Computed values

Compound, Space group, System, Functional, Remark, Result
SrS₂, I4/mcm, "(1 1 2) slab, outermost layer S, subsurface Sr₂S₂, from the bulk band edges", r2SCAN, -, ionisation energy 4.00 eV
Cu₂MgSiTe₄, I4̄2m, "(1 0 1) slab, outermost layer a half layer of Mg, subsurface Te, from the bulk band edges", r2SCAN+rVV10, -, ionisation energy 5.16 eV
MgGeSb₂, I4̄2d, "(1 0 1) slab, outermost layer a half layer of Sb, subsurface Mg, from the bulk band edges", r2SCAN+rVV10, -, electron affinity 3.68 eV
Sc₂.₅Hf₂.₅Ga₃, P6₃/mcm, random alloy, r2SCAN, "The cell didn't keep the structure that is given, since the atoms of one kind of site moved 0.18 Å together, so its values are those of a distorted form", heat of mixing 9.0 meV/atom; interaction parameter Ω 0.057 eV per shared site; total spin moment per atom 0.00 μ_B/atom; crystal density 7.94 g/cm^3; volume expansion relative to Vegard's rule -0.8 %
Ca5Ga2As6, Pbam, "Te on As's site, site 4h at 0.16 0.1 0.5", DD-RSH-CAM, further charges may be stable, (1+/1-) charge transition level above the VBM 0.67 eV; (1+/1-) charge transition level below the CBM 0.09 eV
Al2W3O12, Pbcn, -, r2SCAN, -, calculated direct band gap with SOC 5.02 eV
WSe2, -, "Li migration by the interstitial mechanism, bulk 2H, charge +1", RPA+ on HSE06's orbitals, this method missed its lab check, diffusion barrier in the (0 0 1) plane 0.53 eV
Sr₃ZnPdO₆, R3̄c, Li replacing Zn, HSE06, further charges may be stable, (1+/0) charge transition level above the VBM 0.41 eV; donor ionization energy (1+/0) 3.42 eV; acceptor ionization energy (0/1-) 0.46 eV; (0/1-) charge transition level below the CBM 3.36 eV
Sr3Lu2O6, I4/mmm, -, r2SCAN, -, volume per atom 16.4 Å³/atom
InNbO₄, C2/m, "Sn replacing In, in the growth that favours it most", r2SCAN with HSE06 band edges, further charges may be stable, E_form (EF at midgap) -0.53 eV
ZrO2, Pca21, Si on Zr's site, r2SCAN with HSE06 band edges, further charges may be stable, (0/1-) charge transition level below the CBM 0.71 eV; (1-/2-) charge transition level above the VBM 4.93 eV; (1-/2-) charge transition level below the CBM 0.56 eV
2H-MoS2, P63/mmc, C on S's site next to Se on S's site, HSE06, C_S–Se_S(-2) has its parts in two layers, total magnetisation (charge state -2) 0 μB
D03 FeCo₃, -, "(1 0 0) slab, outermost layer FeCo, subsurface 2 Co", r2SCAN, -, work function φ 3.86 eV
Li₄GeO₄, Cmcm, Li self-interstitial, r2SCAN with HSE06 band edges, -, no. of unpaired e⁻ (charge +1) 0.00; no. of unpaired e⁻ (charge 0) 1
ScTiRu₂, Fm3̄m, "(1 1 1) slab, outermost layer Ru, subsurface Ti and, on the other side, outermost layer Sc, subsurface Ru", r2SCAN, -, "mean surface energy γ 2.58 J m⁻²; average of the principal surface stresses (mean of both faces, tension positive) 3.2 N/m"
cubic Laves phase CaAl₂, -, "(1 0 0) slab, outermost layer a half layer of Al, subsurface Ca", r2SCAN, -, "Al surface-atom displacement along the outward normal, referenced to the slab center -0.18 Å"